DFT results

crystal, symmetry, system, theory, remark, result
a-InGaZnO (In:Ga:Zn = 1:1:2), -, "O atom (bonded to 2 In and 2 Zn; 3.44 Å from the defect) at interstitial H (charge +1; as a hydroxyl; nearest metals Zn at 2.4 Å, Zn at 2.6 Å, Zn at 2.9 Å, In at 2.9 Å and In at 3.4 Å)", HSE06 on r2SCAN geometries, such values missed their lab check; a learned potential made the glass, nuclear quadrupole coupling constant C_Q of ¹⁷O 2.06 MHz
gaseous AlH2(tBu), -, name: (tert-butyl)dihydridoaluminium, binary-encounter-Bethe (BEB) theory on Hartree-Fock orbitals with an ωB97M-V threshold, not checked against measurements, Maxwellian-averaged ionization rate coefficient at an electron temperature of 2 eV 3.9e-16 m³/s; Maxwellian-averaged ionization rate coefficient at an electron temperature of 3 eV 3.1e-15 m³/s; Maxwellian-averaged ionization rate coefficient at an electron temperature of 5 eV 2e-14 m³/s; Maxwellian-averaged ionization rate coefficient at an electron temperature of 10 eV 1e-13 m³/s
gas-phase reaction SnMe3(dmae) → SnMe3 + dmae, -, dmae: 2-dimethylaminoethoxo, a collision-limit estimate on CCSD(T)//PBE0-D3(BJ), not checked against measurements, "log10(k∞,max/s⁻¹) at 200 °C -20.3; log10(k∞,max/s⁻¹) at 300 °C -13.2; log10(k∞,max/s⁻¹) at 400 °C -8.3"
"HfO₂(-111) (monoclinic, hydroxylated, terminal OH 2.3/nm², bridging OH 2.3/nm²)", -, "band of the bend of OH bonded to two Hf (the higher in wavenumber of 2 such; 2 modes per cell) at the reacting site before the step O-H* + WF6 → O-WF5* + HF, 1.3 nm² cell", r2SCAN+rVV10, such values missed their lab check in r2SCAN+rVV10, harmonic wave number of the lowest-energy mode in the band 1081 1/cm; maximum harmonic wavenumber among the band's modes 1089 1/cm
bare Co(0001), -, "S atom (bonded to 3 Co of the surface) of reacted H2S (split into S (on Co) and 2 × H (on Co)), coverage 1.19 per nm²", r2SCAN ΔSCF on r2SCAN+rVV10 geometries, other products may be lower, BE(S 2p3/2) relative to the Fermi edge with single-line experimental calibration 160.80 eV
Au, No. 225, Au-site Sb at the energy barrier top for 1/6[11-2] shear on (111), RPBE on r2SCAN geometries, not checked against measurements, segregation energy at the site closest to the fault plane (negative = bound) -0.094 eV
m-ZrO₂(-111) hydroxylated with 4.5 bridging OH nm⁻², -, "reaction [C4H10O3P]H* + Ru(EtCp)2 → [C4H10O3P]Ru(EtCp)* + EtCpH (Ru(EtCp)2 = bis(ethylcyclopentadienyl)ruthenium) at a full inhibitor layer of butylphosphonic acid (bound by BuPO3H2 + OH* → PC4H10O3* + H2O; 4.5 per nm²), less one molecule per cell,, 1.33 nm² cell", optB88-vdW//r2SCAN+rVV10, not checked against measurements; the reference layer relaxed to a lower form, "reaction energy to the adsorbed products, relative to the separated reactants 0.50 eV; overall energy change of reaction from isolated reactants to isolated products 1.71 eV"
intermediate formed during F⁻-induced Ge–Si scission of the SiGe model cluster GeH₂(SiH₃)-SiH₃ in water, -, "3 further explicit waters, etchant at 1 mol/L, direct path with no adduct; at this point: with the bond broken and a new group on the center", ωB97M-V/SMD//B3LYP-D4, -, IAO atomic charge at the Ge centre 0.69 e; IAO charge q(Si) of the leaving atom -0.29 e
gas-phase dissociation InH2(NMe3) → InH(NMe3) + H, -, -, r2SCAN-D4//ωB97X-D3(BJ), not checked against measurements, dissociation energy at 0 K 1.78 eV
gas-phase dissociative ionization e⁻ + Hmmp → CH3OCHC(CH3)2OH + H⁺ + 2 e⁻, -, parent molecule: 1-methoxy-2-methyl-2-propanol, r2SCAN-D4//ωB97X-D3(BJ), -, thermochemical threshold at 0 K 17.45 eV
dissociative electron capture by gaseous NbO₂Cl to give NbO₂⁻ and atomic chlorine, -, -, CCSD(T)//ωB97X-D3(BJ), not checked against measurements; some of this molecule's thresholds have a large triples correction, thermochemical threshold at 0 K 2.84 eV
3C-SiC, F-43m, "interstitial Au, charge +1, no free-carrier scattering, 1e20 defects/cm³", HSE06 (partly with r2SCAN force constants) + T-matrix and Boltzmann transport, "the same calculation in r2SCAN missed its lab check on dopants that give free carriers; the defect's scattering is probably a little low; from a small supercell, whose images affect the defect strongly", phonon thermal conductivity degradation (T = 300 K) 76 %; defect-induced thermal resistivity at 300 K 5.7 m K/kW
hydrogen-passivated Ge(100)-2×1 surface with one hydrogen atom on each dimer atom, -, "etch step (*Ge)GeF3 + HF(g) → *GeH + GeF4(g) (HF breaking the last Ge-Ge back bond; once the site has reacted with 2 HF), 1.28 nm² cell", r2SCAN+rVV10, -, outward dipole moment of the cell at the TS relative to the unreacted surface -0.07 e Å; charge q on the reacting F at the TS geometry by Hirshfeld partitioning -0.16 e; charge q on the reacting H at the TS geometry by Hirshfeld partitioning 0.03 e
decomposition of surface-bound RuHF₄ to surface-bound RuF₄ and hydrogen adatom on Ru(0001), -, -, RPBE//rev-vdW-DF2, further bonds break past the saddle, activation energy (E_a) relative to the adsorbed reactant state 0.18 eV
"W (110), bare", -, "reaction triazole → C2H2N3* + H* (by C-H scission; triazole = 1,2,4-triazole), 1.13 nm² cell, gas at 10 Pa", transition-state theory on optB88-vdW//r2SCAN+rVV10, r2SCAN+rVV10 missed its lab check on sticking probabilities; a higher saddle may lie on the way; an upper limit; no saddle was found, "log10 of the site-normalised net rate (s⁻¹) at 150 °C, parallel reactions not considered 4.5; log10 of the site-normalised net rate (s⁻¹) at 250 °C, parallel reactions not considered 4.4; log10 of the site-normalised net rate (s⁻¹) at 350 °C, parallel reactions not considered 4.4; log10 of the site-normalised net rate (s⁻¹) at 450 °C, parallel reactions not considered 4.4"
LiCu₂P₂, No. 139, r2SCAN structure, HSE06 + Boltzmann transport with a constant mean free path, the same calculation in r2SCAN missed its lab check, apparent carrier concentration from the magnitude of the mean Hall coefficient at 295 K 2.70 ×10²² cm⁻³; Hall mobility μ_H at 295 K per nanometer of mean free path 1.34 cm2/V·s